DFT results

Compound	Space group	Method	net spin moment [Bohr magnetons per atom]
VZrS3Se	Cm	optPBE-vdW	0.17